DFT results

monoclinic Al9Ir2 [P2_1/c] / r²SCAN / Ir RMS displacement per axis at 298 K 0.056 Å / Al RMS displacement per axis at 298 K 0.094 Å
tetragonal In5RhLa [P4/mmm] / r²SCAN / La RMS displacement per axis at 298 K 0.075 Å / Rh RMS displacement per axis at 298 K 0.082 Å / In RMS displacement per axis at 298 K 0.101 Å
pyrochlore Ti2Ho2O7 / r²SCAN / Ho RMS displacement per axis at 298 K 0.114 Å / Ti RMS displacement per axis at 298 K 0.098 Å / O RMS displacement per axis at 298 K 0.077 Å
orthorhombic TaCs3Se4 [Pnma] / r2SCAN+rVV10 / Cs RMS displacement per axis at 298 K 0.184 Å / Ta RMS displacement per axis at 298 K 0.138 Å / Se RMS displacement per axis at 298 K 0.174 Å
tetragonal TiAg4Te4 [I-42m] / r2SCAN+rVV10 / Ag RMS displacement per axis at 298 K 0.177 Å / Ti RMS displacement per axis at 298 K 0.108 Å / Te RMS displacement per axis at 298 K 0.150 Å
tetragonal Zn2SiS4 [I-42m] / r²SCAN / Zn RMS displacement per axis at 298 K 0.106 Å / Si RMS displacement per axis at 298 K 0.089 Å / S RMS displacement per axis at 298 K 0.097 Å
tetragonal CdBeGe2As4 [I-4] / r²SCAN / Be RMS displacement per axis at 298 K 0.105 Å / Cd RMS displacement per axis at 298 K 0.109 Å / Ge RMS displacement per axis at 298 K 0.088 Å / As RMS displacement per axis at 298 K 0.089 Å
LiNb2O5 [Cmcm] / r²SCAN / Li RMS displacement per axis at 298 K 0.139 Å / Nb RMS displacement per axis at 298 K 0.064 Å / O RMS displacement per axis at 298 K 0.089 Å
Cu2Mg Laves phase / r²SCAN / Mg RMS displacement per axis at 298 K 0.099 Å / Cu RMS displacement per axis at 298 K 0.089 Å
monoclinic CaO2 [C2/c] / r²SCAN / Ca RMS displacement per axis at 298 K 0.077 Å / O RMS displacement per axis at 298 K 0.086 Å
rhombohedral GeNb2O6 [R3m] / r²SCAN / Ge RMS displacement per axis at 298 K 0.101 Å / Nb RMS displacement per axis at 298 K 0.074 Å / O RMS displacement per axis at 298 K 0.094 Å
Na5AmO6 [C2/m] / r²SCAN / Na RMS displacement per axis at 298 K 0.123 Å / Am RMS displacement per axis at 298 K 0.066 Å / O RMS displacement per axis at 298 K 0.089 Å
monoclinic Rb6H5Cl [C2/m] / r2SCAN+rVV10 / Rb RMS displacement per axis at 298 K 0.177 Å / H RMS displacement per axis at 298 K 0.218 Å / Cl RMS displacement per axis at 298 K 0.166 Å
rhombohedral NdTlTe2 [R-3m] / r2SCAN+rVV10 / Tl RMS displacement per axis at 298 K 0.150 Å / Nd RMS displacement per axis at 298 K 0.101 Å / Te RMS displacement per axis at 298 K 0.104 Å
PaPt5 [F-43m] / r²SCAN / Pa RMS displacement per axis at 298 K 0.072 Å / Pt RMS displacement per axis at 298 K 0.095 Å
Na6ZnS4 [P63mc] / r²SCAN / Na RMS displacement per axis at 298 K 0.146 Å / Zn RMS displacement per axis at 298 K 0.111 Å / S RMS displacement per axis at 298 K 0.117 Å